Calculated properties

* bare Co(0001) surface, reaction HfI4 → HfI3* + I*, in-plane cell area 0.84 nm²: rev-vdW-DF2//r2SCAN+rVV10 (remark: not checked against measurements) reaction energy (from the separated reactants to the adsorbed products, with the surface annealed) -3.89 eV
* 2H-MoS2, tin dopant on a molybdenum site: DD-RSH-CAM highest stable charge 0.00 e, lowest stable charge -2 e
* amorphous oxide with a metal composition of In:Ga:Zn = 1:3:2, O atom (bonded to 1 In and 2 Ga at 1.82 to 2.14 Å) (the lower in coupling of 2 such), quenched, defect-free, sample ID 4: HSE06 on r2SCAN geometries (remark: such values missed their lab check; a learned potential made the glass; the sign means little, as η is near 1) quadrupole coupling C_Q of ¹⁷O 4.18 MHz
* gas-phase dissociation GeMe3(iPr) → GeMe2(iPr) + CH3: r2SCAN-D4//ωB97X-D3(BJ) (remark: not checked against measurements) bond dissociation energy at 0 K 3.16 eV